Computed values

formula; method; energy change from the start [eV]
Si: silicon with 2 Si removed, in charge state +1, structure 5775fd; PBEsol; -1.22